With ωB97M-V//ωB97X-D3(BJ), we obtain for gaseous GaMe(NCO) (name: (isocyanato)(methyl)gallium) a Ga 4s weight in the excess-electron MO of the relaxed anion of 33 %, a Ga 4p weight in the excess-electron MO of the relaxed anion of 28 %, a C 2p weight in the excess-electron MO of the relaxed anion of 22 %, a weight of the relaxed anion's excess-electron orbital outside the span of the occupied free-atom shells of 6 % and an RMS orbital radius of the additional electron in the relaxed negative ion of 2.1 Å.

Calculations on gaseous GaFCl2 (name: dichlorofluorogallium) with ωB97M-V//ωB97X-D3(BJ) yield a Ga 4s weight in the excess-electron MO of the relaxed anion of 39 %, a Cl 3p weight in the excess-electron MO of the relaxed anion of 25 %, a Ga 4p weight in the excess-electron MO of the relaxed anion of 21 %, a F 2p weight in the excess-electron MO of the relaxed anion of 6 %, a weight of the relaxed anion's excess-electron orbital outside the span of the occupied free-atom shells of 8 % and an RMS orbital radius of the additional electron in the relaxed negative ion of 2.0 Å.

With ωB97M-V//ωB97X-D3(BJ), we obtain for gaseous GaCl(OEt) (name: chloro(ethoxo)gallium) a Ga 4s weight in the excess-electron MO of the relaxed anion of 44 %, a Ga 4p weight in the excess-electron MO of the relaxed anion of 20 %, a Cl 3p weight in the excess-electron MO of the relaxed anion of 18 %, an O 2p weight in the excess-electron MO of the relaxed anion of 9 % and an RMS orbital radius of the additional electron in the relaxed negative ion of 2.0 Å.

Calculations on gaseous GaCl(NMe2) (name: chloro(dimethylamido)gallium) with ωB97M-V//ωB97X-D3(BJ) yield a Ga 4s weight in the excess-electron MO of the relaxed anion of 43 %, a Ga 4p weight in the excess-electron MO of the relaxed anion of 24 %, a Cl 3p weight in the excess-electron MO of the relaxed anion of 14 %, a N 2p weight in the excess-electron MO of the relaxed anion of 8 % and an RMS orbital radius of the additional electron in the relaxed negative ion of 2.0 Å.